* [Cr(C$_{2}$H$_{6}$O$_{7}$P$_{2}$)(H$_{2}$O)$_{4}$]⁺(aq), octahedral, quartet, ligand bound by 2 phosphoryl O, protonated at alcohol O and phosphoryl O ×2; ligand, in any protonation state: 1-hydroxyethane-1,1-diphosphonate: B3LYP-D4/C-PCM with 12 explicit outer waters ⟨r(Cr–O_phosphoryl)⟩ 1.951 Å, average Cr–OH₂ bond length 2.010 Å, number of solute–outer water hydrogen bonds with the solute as donor 10, number of hydrogen bonds accepted from outer-sphere water molecules 7
* aqueous [Cr(H2PO4)(H2O)5]²⁺, octahedral, quartet, ligand bound by 1 phosphoryl O, protonated at phosphoryl O ×2; ligand, in any protonation state: phosphate: B3LYP-D4/C-PCM with 12 explicit outer waters ⟨r(Cr–O_phosphoryl)⟩ 1.924 Å, average Cr–OH₂ bond length 2.010 Å, number of solute–outer water hydrogen bonds with the solute as donor 10, number of hydrogen bonds accepted from outer-sphere water molecules 3